First-principles data

formula & symmetry & experiment & method & theoretical band gap [eV] \\
\hline
Sc$_3$MoN$_4$ & P2/c, no. 13 & - & hybrid DFT (HSE06) & 1.25 \\
Mg$_2$GaO$_2$(BO$_3$) & Pbam, no. 55 & - & DFT (r2SCAN) & 5.06 \\
MgZnO$_2$ & P4/nmm, no. 129 & Mg0.5Zn0.5O (alloy): band gap = 4.5 eV (film, metastable solid solution) & hybrid DFT (HSE06) & 3.88 \\
CdMn$_3$Si$_2$O$_8$ & Pmn2$_1$, no. 31 & - & r²SCAN+U & 2.35 \\